Computed values

InGaAlAs3 (11-20) in P3m1, 4.2 Å film by PBEsol+D3 → ionization potential (IP) 5.4 eV
PbSnSeTe in R3m, (11-20) surface, 8.7 Å film by HSE06@PBE → ionization potential (IP) 4.8 eV
ordered Cd0.5Zn0.5Se (11-20) in R3m, 8.3 Å film by r²SCAN → ionization potential (IP) 6.0 eV
β-Ag2Te in P21/c, (010) surface, 6.6 Å film by r²SCAN+D4 → ionization potential (IP) 5.0 eV
Bi2Te3 in R-3m, sheet, 2 layers by GGA-PBE → ionization potential (IP) 4.9 eV [lab value: Bi2Te3 (R-3m): ionisation energy 5.3 eV (photoemission threshold)]
SO6I2 in C2/c, sheet, 1 layer by PBE+D3(BJ) → ionization potential (IP) 7.4 eV
Pb4SnSe5 (1 0 0) in I4/mmm, 8.8 Å film by r²SCAN → ionization potential (IP) 4.7 eV
Hg2ZnTe3 in Imm2, (010) surface, 13.3 Å film by GGA-PBEsol → ionization potential (IP) 5.0 eV
hexagonal lanthana (0001), 12.1 Å film by HSE06@PBE → ionization potential (IP) 6.6 eV
Tl2SnCl6 in Fm-3m, (111) surface, 17.8 Å film by HSE06@PBE → ionization potential (IP) 8.3 eV
cubic boron arsenide (1 1 0) in F-43m, 15.3 Å film by HSE → ionization potential (IP) 5.5 eV
AgHF2 in R-3m, (11-20) surface, 9.3 Å film by GGA-PBEsol → ionization potential (IP) 5.8 eV
Bi4SSe5 in C2/m, sheet, 1 layer by PBE+D3(BJ) → ionization potential (IP) 5.9 eV
MgGeBr6 in R3, 2D slab, 1 layer by r²SCAN → ionization potential (IP) 7.4 eV
ordered Cd0.5Hg0.5Te (11-20) in P3m1, 9.2 Å film by r²SCAN → ionization potential (IP) 5.4 eV
Sn2Pt2S4TeSe3, 2D slab by rev-vdW-DF2 (remark: doubtful) → ionization potential (IP) 5.4 eV
carbon (C), substitutional Si atom in a sheet, under +3.2% of biaxial strain in its plane, 1 in 32 by GGA-PBE → ionization potential (IP) 4.6 eV
BiSbTeSe2, 2D slab by HSE (remark: doubtful) → ionization potential (IP) 6.0 eV
ordered Sn0.25Si0.75 (0 0 1) in Cmcm, 4.0 Å film, hydrogen-capped by GGA-PBEsol → ionization potential (IP) 5.0 eV
silicon dioxide (SiO2) in I41/amd, (1 0 0)-oriented surface, 7.0 Å film by r²SCAN → ionization potential (IP) 7.4 eV [lab value: SiO2 (amorphous): ionisation energy 9.4 eV]
theta-Al2O3 in C2/m, (100) surface, 17.2 Å film by GGA-PBE → ionization potential (IP) 7.0 eV
ordered MoS0.5Se1.5 in Pmn21, 2D slab, 2 layers by rev-vdW-DF2 (remark: doubtful) → ionization potential (IP) 5.7 eV
Pb4S3Se in R-3m, (10-10) surface, 3.6 Å film by GGA-PBEsol → ionization potential (IP) 4.5 eV
GeSi5 (0 1 0) in Imm2, 11.6 Å film, hydrogen-capped by r²SCAN → ionization potential (IP) 4.7 eV
CuPt-type In0.5Ga0.5As (11-20), 6.2 Å film by r²SCAN → ionization potential (IP) 5.2 eV
potassium hexachloropalladate (K2PdCl6) in Fm-3m, (1 1 1)-oriented surface, 17.2 Å film by HSE06@PBE → ionization potential (IP) 7.9 eV
PbZnSe2 in R3m, 2D slab, 4 layers by MS2 → ionization potential (IP) 5.6 eV
SnGe in R-3m, (0001) surface, 7.1 Å film, hydrogen-capped by GGA-PBEsol → ionization potential (IP) 4.6 eV
Pb2OFCl in Cmme, (110) surface, 10.6 Å film by GGA-PBEsol → ionization potential (IP) 5.7 eV
As2Se3 in C2/m, sheet, 2 layers by r²SCAN+D4 → ionization potential (IP) 5.3 eV
scheelite-type PWO (0 0 1), 6.0 Å film by GGA-PBE → ionization potential (IP) 7.2 eV
ordered Ge0.25Si0.75 (11-20) in R3m, 7.8 Å film, hydrogen-capped by PW91 → ionization potential (IP) 4.7 eV